{"compound": "Cs2MnCrBr6", "space_group": "I4/mmm", "method": "r²SCAN+U+rVV10", "net magnetization [μ_B/atom]": 0.90}
{"compound": "HgPO2F2", "space_group": "P-1", "method": "vdW-DF3-opt2", "net magnetization [μ_B/atom]": 0.00}
{"compound": "SrAs2", "space_group": "I4/mmm", "method": "r²SCAN+rVV10", "net magnetization [μ_B/atom]": 0.00}
{"compound": "CsAg2PS4", "space_group": "I222", "method": "r²SCAN+rVV10", "net magnetization [μ_B/atom]": 0.00}
{"compound": "tetragonal GeS2", "space_group": "I-42d", "method": "r²SCAN+rVV10", "net magnetization [μ_B/atom]": 0.00}
{"compound": "3C-AlN", "method": "HSE06", "net magnetization [μ_B/atom]": 0.00}
{"compound": "Sc3AlO", "space_group": "Pm-3m", "method": "r2SCAN", "net magnetization [μ_B/atom]": 0.00}
{"compound": "CsTaSeF4", "space_group": "P4/m", "method": "r²SCAN+rVV10", "net magnetization [μ_B/atom]": 0.00}
{"compound": "Tl2CdInTe5", "space_group": "Imm2", "method": "r²SCAN+rVV10", "net magnetization [μ_B/atom]": 0.00}
{"compound": "LaNi2", "space_group": "Cmmm", "method": "r2SCAN", "remark": "the magnetic order is undecided", "net magnetization [μ_B/atom]": 0.00}
{"compound": "BiCl3", "space_group": "P6_322", "method": "r²SCAN+D4", "net magnetization [μ_B/atom]": 0.00}
{"compound": "ordered InSe0.5S0.5", "space_group": "C2", "method": "r²SCAN+rVV10", "net magnetization [μ_B/atom]": 0.00}
{"compound": "CaAl2ThO6", "space_group": "Pmn21", "method": "r2SCAN", "net magnetization [μ_B/atom]": 0.00}
{"compound": "MoSe2", "space_group": "P6_3/mmc", "method": "HSE06+D3", "net magnetization [μ_B/atom]": 0.00}
{"compound": "ordered Na2TiSe1.5S1.5", "space_group": "P1", "method": "r²SCAN+rVV10", "net magnetization [μ_B/atom]": 0.00}
{"compound": "MnTe", "space_group": "P6_3/mmc", "method": "r²SCAN+rVV10", "net magnetization [μ_B/atom]": 0.00}
{"compound": "CaZnC3", "space_group": "P6/mmm", "method": "PBEsol", "net magnetization [μ_B/atom]": 0.00}
{"compound": "LiLuCl4", "space_group": "I41/a", "method": "r²SCAN+D4", "net magnetization [μ_B/atom]": 0.00}
{"compound": "Be2PdS3", "space_group": "P4_2/mmc", "method": "r2SCAN", "net magnetization [μ_B/atom]": 0.00}
{"compound": "Y3Rh", "space_group": "Pnma", "method": "r2SCAN", "net magnetization [μ_B/atom]": 0.13}
{"compound": "NaLiZn2Sb2", "space_group": "I-42d", "method": "r2SCAN", "net magnetization [μ_B/atom]": 0.00}
{"compound": "Li8Ca3ZnF16", "space_group": "P4/nmm", "method": "r2SCAN", "net magnetization [μ_B/atom]": 0.00}
{"compound": "BaPr2S4", "space_group": "P2/m", "method": "r2SCAN", "remark": "4f moments left out", "net magnetization [μ_B/atom]": 0.00}
{"compound": "Sb(SO4)F", "space_group": "Cc", "method": "r2SCAN", "net magnetization [μ_B/atom]": 0.00}